crystal & symmetry & case & method & result \\
\hline
monoclinic Cu$_{2}$ZnSiTe$_{2}$S$_{2}$ & No. 5 & sulfur vacancy & DFT-HSE06 & acceptor ionization energy (0/-) 1.07 eV; (0/-) CTL below the CBM 0.71 eV; (-/2-) CTL above the VBM 1.44 eV; (-/2-) CTL below the CBM 0.34 eV \\
cubic Sc2O3 & Ia-3 & vacancy of O next to a vacancy of Sc & DFT-HSE06 & total magnetisation (charge state -1) 0 μ_B; total magnetisation (charge state -2) 1 μ_B; total magnetisation (charge state -3) 0 μ_B \\
tetragonal Zn$_{3}$BeSe$_{4}$ & No. 121 & antisite zinc on the selenium sublattice & r2SCAN with HSE06 band edges & (2+/+) CTL above the VBM 1.32 eV; (2+/+) CTL below the CBM 1.66 eV; (+/0) CTL above the VBM 1.57 eV; donor ionization energy (+/0) 1.40 eV; acceptor ionization energy (0/-) 2.18 eV; (0/-) CTL below the CBM 0.80 eV \\
zinc-blende InP & F-43m & C on P's site next to C on P's site & DFT-HSE06 & total magnetisation (charge state +2) 0 μ_B; total magnetisation (charge state -2) 0 μ_B \\